Calculated properties

hybrid DFT (HSE06) gives C on P's site in ZnSnAsP (I212121) a (0/-) acceptor level above the valence band of 0.02 eV and a (0/-) acceptor level below the conduction band of 1.12 eV.